DFT results

amorphous InGaZnO4 of low density (4.75 g/cm³), O atom (of those within 4 Å) whose 1s level changes most at an O vacancy (charge 0)
functional: LAK with a full core hole on r2SCAN geometries
remark: such values missed their lab check; a learned potential made the glass; some sites aren't minima in HSE06; some sites include a lasting rearrangement of the glass
O K-edge XAS centroid (528–548 eV, 1 eV broadening, calibrated to the measured ZnO peak, averaged over 15 sites): 538.36 eV
centre of gravity of the oxygen K-edge X-ray absorption from 528 to 548 eV, with 1 eV broadening and the energy scale set by the measured ZnO peak, smallest of 15 site values: 538.01 eV
O K-edge absorption centroid (528–548 eV, 1 eV broadening, calibrated to the measured ZnO peak, maximum over 15 sites): 538.95 eV
1σ(E_centroid) for O K-edge XAS over 15 sites: 0.22 eV
centroid of the O K-edge X-ray absorption spectrum from 528 to 548 eV, broadened by 1 eV, aligned to the experimental peak of ZnO and averaged over the 3 O sites coordinated by 2 In and 1 Ga: 538.39 eV
centroid of the O K-edge X-ray absorption spectrum between 528 and 548 eV, broadened by 1 eV, aligned to the experimental peak of ZnO and averaged over the 4 sites where O is coordinated by 1 In, 1 Ga and 1 Zn: 538.42 eV

amorphous SiO2, one CO molecule, at one cell's lowest site, centred 3.07 Å from the nearest atom of the undisturbed glass, closest contact C to O 3.04 Å
functional: rev-vdW-DF2 on r2SCAN+rVV10 geometries
remark: not checked against measurements; a learned potential made the glass
solution energy (relative to the free gas, negative if bound): -0.25 eV

m-HfO2, O-site As (As_O), at the O site with 3 Hf neighbors (average distance 2.08 Å), spin moment 0 μB in the +1 charge state and 1 μB in the 0 charge state
functional: DD-r2SCAN
remark: it has rearranged away from the named sites; a lower electronic state was found; one charge is never the lowest (negative U); the host also self-traps holes; such values missed their lab check
luminescence band width at 0 K for capture of a hole by the defect with charge 0: 0.46 eV

reaction Mo((CH3)3CN)2(N(CH3)2)2(g) + 6 H2O2(g) → Mo(s) + 12 CO(g) + 21 H2(g) + 2 N2(g)
functional: r2SCAN+rVV10//rev-vdW-DF2
remark: this method missed its lab check, putting depositions too far uphill
electronic reaction energy ΔEr: 7.04 eV
reaction free energy at 200 °C with each gas at 1 bar: -15.73 eV
reaction free energy at 300 °C with each gas at 1 bar: -19.44 eV
reaction free energy at 400 °C with each gas at 1 bar: -23.18 eV

gaseous Cu(O2CH), name: (formato)copper
functional: ωB97M-V//ωB97X-D3(BJ)
remark: not checked against measurements
vertical EA: 0.83 eV
AEA with rearrangement upon electron attachment: 1.13 eV
E(neutral) − E(anion) at the rearranged anion geometry: 1.55 eV

CH3CNHC adsorbed on the Ru (10-15) facet
functional: rev-vdW-DF2
d(C_ads–Ru_surf), shortest: 1.99 angstrom
longest carbon-nitrogen bond length in the adsorbate: 1.39 angstrom
d_N–H of the adsorbed species: 1.03 angstrom
d_C–C of the adsorbed species: 1.50 angstrom
longest carbon-hydrogen bond length in the adsorbate: 1.11 angstrom

diamond cubic Si (Fd-3m), Au on Si's site, charge +1
functional: DFT (PBEsol)
remark: rough, as its electronic state depends on the k-points
distance between Au and its 4 nearest Si neighbours: 2.41 angstrom